CoZnAs (space group P4/nmm) was studied in r2SCAN, where its energy of formation equals -0.14 eV/atom.